crystal & space group & case & theory & remark & result & measured \\
\hline
HfPt$_2$Se$_3$Te$_3$ & Cm & nanosheet, 2-layer & r²SCAN+D3(BJ) & - & energy of cleavage 0.4 J m-2 & - \\
CaSbF$_6$(10-10) slab & R-3 & 8.7 Å thick layer & SG4 & doubtful: the cells may differ in a second way, such as a distortion that only some of them made, so their differences needn't come from the stated change & electronic DOS in a window of about ±0.2 eV centered on the Fermi energy 0.139 states/eV per atom & - \\
SrSiO$_3$(010) slab & Pna2$_1$ & 16.9 Å thick layer & r²SCAN+D3(BJ)-ATM & - & computed bandgap energy 4.5 eV & - \\
LiTaO$_3$ & Cmcm & Mo$_{Ta}$, substitution level 1/6 & WC & doubtful: it includes the strain energy of another functional's geometry & ΔE$_{sub}$ 3.1 eV & - \\
W$_5$Mo & P4/mmm & - & rev-vdW-DF2 & - & electronic DOS in a window of about ±0.4 eV centered on the Fermi energy 0.498 states/eV per atom & - \\
UCoSn & P-62m & - & DFT (PBEsol) & - & computed bandgap energy 0.0 eV & band gap = 0 eV (ZrNiAl type, a metal, no gap) \\
VMo3N4 & P-6m2 & neutral N vacancy (next to 3 Mo and 3 V), 32-atom cell, from the pure elements & PET-OMat-S (machine-learned potential) & - & defect formation energy 2.6 eV & - \\
Fe$_6$Co$_3$PtNi$_2$ & Imm2 & Pt$_{Co}$ (q = 0) (site 3 of 3), supercell of 36 atoms & DFT (PBEsol) & - & electronic DOS in a window of about ±0.4 eV centered on the Fermi energy 1.171 states/eV per atom; spin polarisation near the Fermi level -18.71 %; M$_{tot}$ per cell 62.67 μ_B; largest local spin magnetic moment μ$_{spin}$ 2.599 μ_B & - \\
CaFe$_3$O$_4$ & Pm-3m & - & HSEsol & - & largest local spin magnetic moment μ$_{spin}$ 3.695 μ_B & - \\
Pt7Cu2 & P-31m & Fe substituting for Cu, 1 in 6 & DFT (PBEsol) & - & electronic DOS in a window of about ±0.4 eV centered on the Fermi energy 1.031 states/eV per atom; spin polarisation near the Fermi level -4.88 %; M$_{tot}$ per cell 4.764 μ_B; largest local spin magnetic moment μ$_{spin}$ 3.330 μ_B & - \\
Ba5Ga & P4/mmm & Sr substituting for Ba (site 2 of 3), 1 in 20 & DFT (PBEsol) & - & electronic DOS in a window of about ±0.4 eV centered on the Fermi energy 1.371 states/eV per atom & - \\
WPt$_3$ & Pmmn & - & DFT (PBEsol) & - & electronic DOS in a window of about ±0.2 eV centered on the Fermi energy 0.619 states/eV per atom & - \\
ScNiSi$_3$ & Cmmm & - & BEEF-vdW & doubtful: it includes the strain energy of another functional's geometry & enthalpy of formation -0.6 eV per atom & - \\
Ca6Au5Cu & C2/m & neutral Cu-on-Au antisite (site 3 of 3), 36-atom cell & optB88-vdW & - & electronic DOS in a window of about ±0.4 eV centered on the Fermi energy 0.651 states/eV per atom & - \\
NiAu$_5$Cu$_6$(010) slab & Cmmm & 17.5 Å thick layer & EAM (force field) & - & surface energy σ 1.4 J m-2 & - \\
Mg2Sc3Ag & P4/mmm & Li substituting for Ag, 25% Li & HSE12s & - & electronic DOS in a window of about ±0.4 eV centered on the Fermi energy 0.717 states/eV per atom & - \\